crystal  symmetry  theory  incompressibility [GPa]
Cd3Mg4SSe6  Cm  PET-MAD-S 1.6 (machine-learned potential)  49
Sc4IrCu3  P4/mmm  vdW-DF2  89
CdZrN2  I41/amd  BEEF-vdW  160
Mo3IrN  Pm-3m  DFT (PBEsol)  326
In5N3P2  R3m  MACE-MPA-0 (machine-learned potential)  83
CaAuF5  P-1  SevenNet-0 (machine-learned potential)  14
Ru3Co3Pt2Ni2  P4mm  MACE-MPA-0 (machine-learned potential)  238
Hg5Se4Te  R3m  PET-MAD-S 1.6 (machine-learned potential)  44